Computed values

Calculations on double perovskite NaPr₂IrO₆ with r2SCAN yield a principal component of the electric field gradient at the sodium site of 1.00 ×10²¹ V/m², a Na quadrupolar asymmetry parameter ηQ of 0.54, a magnitude of e²qQ/h at the Na site of 2.51 MHz and a highest nuclear quadrupole resonance frequency of sodium of 1.31 MHz.
Calculations on Bi₈AuAsCl₉ in No. 14 with r²SCAN+rVV10 yield a principal component of the electric field gradient at the arsenic site of -3.98 ×10²¹ V/m², an As quadrupolar asymmetry parameter ηQ of 0.16, a magnitude of e²qQ/h at the As site of 29.9 MHz and a highest nuclear quadrupole resonance frequency of arsenic of 15.0 MHz.